compound & system & theory & remark & transition-state energy (relative to the separated reactants) [eV] & activation barrier (from the adsorbed state) [eV] & shift of the transition-state energy by the inhibitor (inhibited less uninhibited surface, each at its best site) [eV] \\
\hline
a-SiO₂ with an OH site density of 4.1 sites/nm² & reaction CCTBA → Co2(CO)5(C6H10)* + CO (CCTBA = dicobalt hexacarbonyl tert-butylacetylene) at a full inhibitor layer of (dimethylamino)trimethylsilane (bound by SiMe3(NMe2) + H* → SiC3H9* + C2H7N; 2.8 per nm²), less one molecule per cell,, simulation cell cross-section 1.45 nm² & rev-vdW-DF2//r2SCAN+rVV10 & not checked against measurements; from a constrained structure, not a true saddle; one patch of a glass that a learned potential made; the slab has a lower form & 0.78 & 1.57 & 0.10 \\